the reaction Ir(C2H4)2(acac)* → Ir(C2H4)2* + acac* on Ir(111) precovered with 6.2 CH3 per nm² (1.61 nm² cell, acac: acetylacetonate) was studied in RPBE//rev-vdW-DF2, where its energy of the transition state relative to the gas-phase reactant equals 5.01 eV. the reaction of HCl with Al(OH)F(H2O)–NHAl(OH)2(H2O) (model compound for AlN) that cleaves the Al–N linkage in aqueous solution (pathway with the new ligand coordinating to the metal first, 3 additional explicit waters, preformed etchant complex at 1 mol/L) was studied in ωB97M-V/C-PCM//B3LYP-D4 (remark: this method missed its lab check; the change with temperature is unreliable; the metal has fewer neighbors than in many solids, so may react far more easily than its film; the metal may hold too few waters; ωB97M-V's barriers on metals are below measured ones; forms with a further bridge, which can be much lower, were left out), where its log10 of the Eyring rate per bond in s⁻¹ (80 °C, 1 mol/L of preassociated etchant) equals -0.8.